First-principles data

crystal & symmetry & case & theory & remark & result \\
\hline
FeCo5Ni2 (100) & #139 & d_slab = 6.9 Å & r²SCAN+rVV10 & - & density of states within about 0.2 eV of the Fermi energy 0.883 states/eV per atom; spin polarization P close to the Fermi level -69.26 %; maximum local spin moment 3.191 μ_B \\
HfPdCuGa & F-43m & (110) surface, 6.6 Å film & HSE06 & - & workfunction 4.26 eV \\
Hf2TiNi & #123 & - & LDA & - & density of states within about 0.4 eV of the Fermi energy 1.085 states/eV per atom \\
Fe3Co3PdNi9 & Pm & neutral Fe-on-Ni antisite (site 6 of 9), 32-atom cell & PBEsol & - & density of states within about 0.4 eV of the Fermi energy 1.052 states/eV per atom; spin polarization P close to the Fermi level -53.05 %; net spin magnetization integrated over the cell 39.7 μ_B; maximum local spin moment 2.769 μ_B \\
NiPtBi2 (11-20) & #164 & d_slab = 6.4 Å & r2SCAN & doubtful & density of states within about 0.2 eV of the Fermi energy 0.612 states/eV per atom \\
TiW2 (101) & #139 & d_slab = 11.9 Å & rev-vdW-DF2 & - & workfunction 4.16 eV \\
Sr3SiCl2 & Immm & (010) surface, 13.2 Å film & TM & - & E_vac − E_VBM 1.92 eV \\
SrZn2As2 & - & (100)-oriented film, ~8 Å thick, indexed on the ordered crystal's axes, outermost As replaced by Bi & SG4 & - & density of states within about 0.2 eV of the Fermi energy 0.419 states/eV per atom \\
AuAg5Zn6 & C2/m & - & HSE06 & - & calculated electronic band gap 0.00 eV \\
Np3Se4 & I-43d & neutral Np vacancy, 28-atom cell & PBEsol & - & mean outward relaxation of the nearest neighbours around the defect 0.043 Å; largest displacement magnitude among host-lattice atoms 0.098 Å \\
La4YCu5 (110) & #123 & d_slab = 5.0 Å & r2SCAN & - & specific surface energy 0.85 J/m2 \\
Ti8Al2CN5 & #164 & O_N (site 3 of 3), 20% O-doped & r2SCAN & - & density of states within about 0.4 eV of the Fermi energy 0.370 states/eV per atom \\
BaSn3 & #139 & - & MACE-MPA-0 (machine-learned potential) & - & isotropic shear modulus μ (Hill approximation) 16.73 GPa; aggregate Young's modulus Y (VRH) 43.23 GPa; c11 62.18 GPa; c12 15.18 GPa; c13 24.72 GPa; c33 58.58 GPa \\
SrPdAuAs2 (100) & #129 & d_slab = 4.5 Å & PBEsol & doubtful & workfunction 3.93 eV \\
BiNbO4 & I41/a & neutral O vacancy, 24-atom cell, from the pure elements & SevenNet-l3i5 (machine-learned potential) & - & E_form 5.22 eV \\
Mg2ScZn (100) & #139 & d_slab = 11.3 Å & LDA & doubtful & density of states within about 0.2 eV of the Fermi energy 0.765 states/eV per atom \\
InAlBP3 & #156 & Ge_P (next to 1 B), substitution level 1/27 & r2SCAN & - & substitution energy E_sub 2.34 eV \\
SrBi2O4 & #12 & Rh_Bi (site 2 of 2), substitution level 1/8 & r²SCAN+D3(BJ) & - & net spin magnetization integrated over the cell 2 μ_B \\
MgCdSTe & #156 & - & r2SCAN & - & unit-cell parameter a 4.347 Å; cell length c 21.22 Å \\
Y2Pd6B & #225 & neutral Pd_Y, 36-site supercell & r2SCAN & - & density of states within about 0.4 eV of the Fermi energy 0.386 states/eV per atom \\
Sc4AgZnGa2 & R-3m & Ti substituting for Sc (8-fold site), 1 in 16 & r²SCAN+D3(BJ) & - & density of states within about 0.4 eV of the Fermi energy 0.594 states/eV per atom; spin polarization P close to the Fermi level 0.02 %; maximum local spin moment 1.310 μ_B \\
ordered LaP0.2As0.8 (100) & #71 & d_slab = 6.5 Å & r2SCAN & - & specific surface energy 1.32 J/m2 \\
γ-copper(II) molybdate & - & Li_Cu (site 1 of 3), substitution level 1/6 & r2SCAN & - & unit-cell parameter a 6.267 Å; b 8.018 Å; cell length c 9.715 Å; mean dopant-site bond length (CN = 4) 2.033 Å; relative change in mean atomic volume -0.004 % \\
HPbOI (010) & #62 & d_slab = 6.3 Å & HSE06 & - & E_vac − E_CBM 2.22 eV \\